Sr2ScSbO6 in I4/m
functional: DFT (LDA)
remark: doubtful
hole mass (harmonic mean over directions): 1.799 m_e

Na2ThAu2Te4 in C2/m
functional: DFT-PBEsol
remark: doubtful
hole mass (harmonic mean over directions): 0.272 m_e